DFT results

compound	symmetry	method	harmonic mean of the directional hole effective masses [m_0]
Cd3Hg2Zn2Te7	R3m	r2SCAN	0.143